Computed values

We ran HSE06 on a Ga atom (bonded to 3 N at 1.92 to 1.93 Å; 2.0 Å from the defect's centre; 5.9 Å into the GaN from the interface at the Ga face (0001) of GaN) at an N vacancy (charge +1; 6.0 Å into the GaN from the interface at the N face (000-1) of GaN) in a stack of GaN/Si3N4 heterostructure formed on the polar surfaces of GaN (remark: one small model of the interface) and found that its ground-state intrinsic atomic orbital charge q_IAO of Ga is 0.70 e.
When a Ga atom (bonded to 1 S at 2.28 Å and 3 As at 2.49 to 2.54 Å; bonded to the added S; 2.5 Å into the In0.5Ga0.5As from the interface) at an As dangling bond (backed by one As, one Ga and one In) with S in place of the As (charge -2; 1.0 Å into the In0.5Ga0.5As from the interface) in a stack of Al2O3 on In0.5Ga0.5As(001) (As-term.) is calculated with HSE06 (remark: one small model of the interface; the alloy is an ordered stand-in; includes a wider rearrangement of the stack), the ground-state intrinsic atomic orbital charge q_IAO of Ga is 0.17 e.
We ran HSE06 on a Ga atom (bonded to 3 N at 1.85 to 1.87 Å; 2.4 Å from the defect's centre; 1.8 Å into the GaN from the interface at the N face (000-1) of GaN) at an N vacancy (charge +3; 0.9 Å into the GaN from the interface at the N face (000-1) of GaN) in a stack of Al2O3 on (0001) GaN (remark: one small model of the interface; the glass has partly ordered) and found that its ground-state intrinsic atomic orbital charge q_IAO of Ga is 0.91 e.